r²SCAN run on Ti4NbIn3 in I4/mmm finished: formation energy = -0.23 eV atom⁻¹
r²SCAN+rVV10 run on Pa2Os6B in Fm-3m finished: shear modulus G = 133 GPa, modulus of elasticity in tension = 347 GPa